Simulation summary

free-standing rutile (P42/mnm) GeO2(001) slab with 10 cation layers, bare
functional: one-shot HSE06 on r2SCAN+rVV10 orbitals and geometries
remark: not checked against measurements
surface energy (mean of both faces): 2.2 J/m²
energy relative to the bulk rutile (P42/mnm) phase: 528.0 meV per cation

free-standing brookite TiO2(100) slab with 6 cation layers, indexed on a 9.2 × 5.4 × 5.1 Å cell, with 4 H2O taken up on each face per 28 Å² cell
functional: HSE06 on r2SCAN+rVV10 geometries
remark: the same calculation in r2SCAN+rVV10 missed its lab check
surface energy (mean of both faces, relative to the crystal and free H2O at 0 K): -0.7 J/m²
energy change from the bare film (per H2O taken up, negative if favorable): -0.750 eV

unsupported c-ZrO2(111) film (P-43m, 5 cation layers), at +3% biaxial strain, bare, held to its symmetry
functional: r2SCAN+rVV10
remark: not checked against measurements; keeps its phase only while its symmetry is held
surface energy (mean of both faces, relative to the equally strained crystal): 1.6 J/m²
energy relative to the bulk monoclinic (P21/c) phase without strain: 615.8 meV per cation
energy above the lowest structure found for this film: 56 meV per cation
vacuum level at the polarization's positive face minus that at its negative face: 0.09 eV

vacuum-separated HfO2 (111) slab containing 5 cation layers and constructed from the monoclinic structure (space group P21/c), at -3% biaxial strain, bare
functional: r2SCAN+rVV10
remark: not checked against measurements
surface energy (mean of both faces, relative to the equally strained crystal): 1.6 J/m²
energy relative to the bulk monoclinic (P21/c) phase without strain: 540.2 meV per cation
energy of the equally strained crystal that it was cut from relative to the bulk monoclinic (P21/c) phase without strain: 72.0 meV per cation
magnitude of the difference between its faces' vacuum levels: 0.00 eV